{"compound": "(101)-oriented ZrTiSn surface", "space_group": "P4/nmm", "system": "film 10.6 angstroms in thickness", "method": "HSE12", "calculated E_gap [eV]": 0.00}
{"compound": "Mo4MgAl19", "space_group": "P1", "system": "close pair", "method": "HSE06", "density of states N(E) averaged over approximately E_F ± 0.4 eV [states/eV per atom]": 0.147}